Computed values

La2YAlO6 (P4/mmm, #123) by LAK => electron effective mass 0.63 m₀
WO2, 2D sheet by DFT (PBE) (remark: without LO-TO splitting) => top zone-centre optical mode 695 1/cm